| Compound | Symmetry | System | Method | Remark | Result |
|---|---|---|---|---|---|
| Sc3AsTe3 | P21/m | - | r2SCAN+rVV10 | - | shear modulus G 33 GPa; Young's modulus of elasticity 81 GPa |
| ordered Mg₀.₈Zn₀.₂O | I4/m | temperature: 300 | r2SCAN+rVV10 | - | highest principal lattice thermal conductivity (LTC) at 300 K from an r2SCAN phonon BTE calculation 20.32 W m-1 K-1; isotopically pure average lattice thermal conductivity at 300 K (r2SCAN, BTE) 20.69 W m-1 K-1; four-phonon scattering rate of heat-carrying phonons normalized to their total rate at 300 K (Boltzmann equation, r2SCAN functional) 6.8 %; κ-weighted median phonon MFP (r2SCAN, BTE, 300 K) 99.4 nm; κ_lat along the a axis at 300 K from the phonon Boltzmann equation in r2SCAN 19.78 W m-1 K-1; b-axis lattice thermal conductivity at 300 K from the Boltzmann transport equation with r2SCAN 19.78 W m-1 K-1 |
| Cs2In7Sb | P-4m2 | - | r2SCAN | - | Fermi speed 6.39 10⁵ m/s; plasma frequency ω_p along a 4.21 eV; unscreened plasma frequency along b 4.21 eV; ω_p,c 1.47 eV |
| Y₄N₃ | R3̄m | (011̄5) surface | r2SCAN+rVV10 | - | work function φ 2.76 eV |
| Y₂In₂Se₅ | P3m1 | (0001) surface | r2SCAN+rVV10 | - | surface energy γ 0.14 J/m2 |
| ordered Hg₀.₂Cd₀.₈Te | I4̄ | - | a fit to the RPA's screening (on r2SCAN's bands) | - | inverse screening length μ 1.12 Å⁻¹ |
| MnCo₈ | I4/mmm | (211) surface | r2SCAN | - | surface energy γ 2.58 J/m2 |
| Sb₄Te₃ | R3̄m | (101̄7) surface | r2SCAN+rVV10 | - | work function φ 4.26 eV |
| AgI₄ | P1 | - | r2SCAN+rVV10 | - | net magnetic moment μ 0.00 μ_B/atom |
| K₂Zn₂O₃ | P2₁/c | - | r2SCAN | - | average volume per atom 14.8 Å³ per atom |
| BiZn₂VO₆ | Pnma | - | r2SCAN | - | shear modulus G 38 GPa; Young's modulus of elasticity 100 GPa |
| Sc₃CoRu₂ | Cmmm | - | r2SCAN | - | average volume per atom 16.1 Å³ per atom |
| Pb2WO5 | C2/m | - | DD-RSH-CAM with spin-orbit coupling | - | calculated DD-RSH-CAM minimum direct gap minus fundamental gap 0.39 eV |
| W₃NiB₃ | Cmcm | (130) surface, NSP calculation | r2SCAN | - | surface energy γ 3.04 J/m2 |
| Sr₃Ir | Cmcm | - | rev-vdW-DF2 | - | average volume per atom 35.1 Å³ per atom |
| V₅S₈ | C2/m | - | r2SCAN | - | shear modulus G 51 GPa; Young's modulus of elasticity 124 GPa |
| ZnTeO₃ | Pbca | - | Meep, on r2SCAN with the gap of HSE06 | - | wire-grid extinction ratio (ER) at λ = 248 nm 5.4 dB; wire-grid polarizer transmittance at 248 nm 83 % |
| In₂SiO₅ | C2/c | - | PBE0 | without LO-TO splitting | highest Γ-point phonon frequency 1021 1/cm |
| SrMg₂UN₄ | I4/mmm | - | r2SCAN | - | average volume per atom 13.6 Å³ per atom |
| GaTaO₄ | P2/c | temperature: 300 | Boltzmann equation in PET-MAD, on a structure that the potential relaxed and DFT didn't | - | off-diagonal share of the lattice thermal conductivity at 300 K in an MLIP-based BTE calculation 4.65 %; relative weight of the four-phonon channel in the scattering of phonons that carry heat, from MLIP-based Boltzmann transport at 300 K 3.7 %; phonon MFP at 50% of cumulative κ_L at 300 K from the Boltzmann transport equation with an MLIP 32.3 nm; κ_L along a at 300 K (MLIP, BTE) 10.11 W m-1 K-1; lattice thermal conductivity κ_b at 300 K from BTE calculations with an ML potential 7.20 W m-1 K-1; lattice thermal conductivity κ_L in the c direction at 300 K from the phonon BTE with a machine learning interatomic potential 12.44 W m-1 K-1 |
| NP-LaPdSn | - | - | r2SCAN+rVV10 | - | calculated bandgap 0.00 eV |
| ordered ZnTe₀.₅S₀.₅ | P4̄m2 | - | HSE06 | - | calculated E_g (direct) 1.93 eV |
| MgPd2 | Pnma | - | G0W0@r2SCAN | - | inelastic lifetime τ of 2 eV electrons in the G0W0 approximation 9.6 fs; hot-electron inelastic mean free path at 2 eV calculated with G0W0 8.7 nm; hot-electron inelastic mean free path at 5 eV calculated with G0W0 1.71 nm; quasihole lifetime at 2 eV from one-shot GW 4.7 fs; inelastic scattering length of holes at 2 eV in the G0W0 approximation 0.8 nm |
| Ba₂AsCl | R3̄m | (101̄4) surface | r2SCAN | - | surface energy γ 0.34 J/m2 |